formula	space group	theory	result
orthorhombic Si3As2S3	Imm2, No. 44	r2SCAN+rVV10	formation energy per atom -0.40 eV per atom
monoclinic Cs4In4O7	C2, No. 5	DD-r2SCANH with spin-orbit coupling	minimum direct energy gap less the fundamental gap with the dielectric-dependent hybrid DD-r²SCANH 0.00 eV
monoclinic (NF3)(CF4)	Cm, No. 8	G0W0@r2SCAN, before the exciton	calculated QP gap Eg (G₀W₀, no e–h interaction) 13.32 eV
MnNb3S6	P6322	r²SCAN	G-modulus 52 GPa; E 127 GPa